Simulation summary

[r2SCAN+D3(BJ)] P4S5 (space group #11), strained +1.8% in shear between [100] and [010] (remark: doubtful): hole effective mass (harmonic mean over directions) = 1.489 mₑ
[DFT-r2SCAN] cubic FeLaO3: density = 6.837 g cm⁻³, average nearest-neighbour interatomic distance = 2.107 Å, a = 3.892 Å, ⟨d⟩ from the Fe site to its 6 NNs = 1.946 Å [expt.: FeLaO3 (perovskite, Pnma): density 6.631 g/cm³ (from unit-cell volume)]
[SevenNet-l3i5 (machine-learned potential)] SnAl2SrO6 (space group #123): atomic volume = 10.7 Å^3/atom
[EAM (force field)] L10 AuAg (space group P4/mmm), -3% uniaxial strain along [100]: wavenumber of the lowest-lying optical phonon at the Brillouin zone centre (negative if imaginary) = 93.54 1/cm
[GFN1-xTB (tight binding)] W2MoReS8 (space group P3m1) (remark: doubtful: it relaxed to a cell whose proportions differ from the given one's by over 8%): bulk elastic modulus = 59 GPa
[DFT-PBEsol] K2PtH4 (space group I4/mmm), -0.8% uniaxial strain along [100]: static k value = 5.9
[vdW-DF-cx] BaSrHf2O6 (space group P4/mmm), -0.8% biaxial strain in the (001) plane: energy relative to the unstrained structure = 2.339 meV per atom, average in-plane stress (tensile positive) = -3.378 GPa
[DFT-PBEsol] Al2InSc3N6 (space group #99): effective mass of electrons = 0.23 mₑ
[DFT-PBE] ordered Li0.5Na0.5Cl (space group #166), at a pressure of 9 GPa: atomic volume = 16.3 Å^3/atom
[DFT-PBE] Sc2AsPO8 (space group #119), uniaxial [100] strain of +2%: calculated direct gap Eg,dir = 3.880 eV
[PBEsol+D3(BJ)] rhombohedral Sb (space group R-3m) (remark: doubtful): density of electronic states g(E) within roughly 0.4 eV on either side of the Fermi level = 0.226 states/eV per atom
[DFT-PBE] PbCa2Cl6 (space group #164): atomic volume = 26.8 Å^3/atom
[DFT-PBEsol] VBiPb2O6 (space group #123) (remark: not the ground state): density of electronic states g(E) within roughly 0.2 eV on either side of the Fermi level = 0.198 states/eV per atom, spin polarization near EF = 71.20 %, maximum site-projected spin moment = 0.926 Bohr magnetons
[optB88-vdW] ordered Sn0.2Si0.8C (space group #156), under uniaxial strain of -3% in the [1-100] direction, other dimensions fixed: hole effective mass (harmonic mean over directions) = 0.602 mₑ
[SevenNet-l3i5 (machine-learned potential)] ordered In0.5Ga0.5AlS3 (space group #146): stiffness matrix element C44 = 21.50 GPa, Poisson's ratio from the Hill-averaged bulk and shear moduli = 0.349, polycrystalline longitudinal elastic wave velocity vl = 5.841 km s⁻¹, polycrystalline shear wave velocity = 2.816 km s⁻¹, Debye temperature from elastic constants = 352.2 K
[DFT (LDA)] ordered Ga0.5Al0.5Sb (space group #156), -3% isotropic strain within the (11-20) plane (remark: without LO-TO splitting): highest-frequency Γ mode without LO–TO splitting = 344 1/cm
[MACE-MPA-0 (machine-learned potential)] PbSnGe2 (space group #115) (remark: without LO-TO splitting): highest-frequency Γ mode without LO–TO splitting = 175 1/cm
[rev-vdW-DF2] ordered CdSe0.5S0.5, isolated sheet: calculated direct gap Eg,dir = 1.543 eV
[GLLB-SC] HfZrI4Cl4 (space group P2), on the lattice of HfZrBr4Cl4 (remark: doubtful): hole effective mass (harmonic mean over directions) = 0.753 mₑ
[DFT (LDA)] TiPbO3 (space group #99), +2.4% isotropic strain within the (100) plane: static k value = 275.6 [expt.: unstrained TiPbO3 (perovskite, P4mm): static permittivity 190 (practical ceramic, possibly modified)]
[DFT-r2SCAN] half-Heusler InLiGe (remark: doubtful): density of electronic states g(E) within roughly 0.2 eV on either side of the Fermi level = 0.008 states/eV per atom
[DFT-PBE] ordered In0.5Al0.5N (space group #156): a = 3.336 Å, c lattice constant = 5.500 Å, density = 5.318 g cm⁻³, average nearest-neighbour interatomic distance = 1.967 Å
[DFT-PBEsol] SnO2 (space group #136), cell parameters taken from TiO2 (remark: doubtful): static k value = 12.6 [expt.: unstrained SnO2 (P42/mnm): static permittivity 9 (ceramic)]
[DFT-PBE] ordered Cd0.5Hg0.5Te (space group #31): bulk elastic modulus = 34 GPa